First-principles data

According to rev-vdW-DF2//r2SCAN+rVV10, the reaction HF(g) → HF(surface, split or whole) on TiO2-ended tetragonal SrTiO3(001) after HF adsorption at 5.0 per nm² on the bare surface (lateral cell area of 1.21 nm²) (remark: not checked against measurements; a rebuilt layer, which a real surface needn't reach) has a mean energy of reaction for building up this coverage from zero of -1.79 eV and a mean energy of reaction for raising the coverage from 2.5 per nm² to this value of -1.78 eV. According to HSE06//r2SCAN+rVV10, the reaction OH(surface) + 1/2 Br2(g) → Br(surface) + 1/2 O2(g) + 1/2 H2(g) on rutile SnO2(110) hydroxylated with 4.7 terminal + 4.7 bridging OH nm⁻², with 4.7 OH nm⁻² exchanged for Br (lateral cell area of 1.29 nm²) (remark: not checked against measurements; sensitive to the slab's thickness) has a mean energy of reaction for building up this coverage from zero of 1.80 eV.